Calculated properties

Q: What does PBEsol give for Nb6MoPt (Pm-3)?
A: The density of states within about 0.2 eV of the Fermi level is 1.040 states/eV per atom, the shear modulus (Hill average) is 81.37 GPa, the Young's modulus (Hill average) is 216.7 GPa, the elastic constant C11 is 372.0 GPa, the elastic constant C12 is 135.4 GPa and the elastic constant C44 is 63.10 GPa.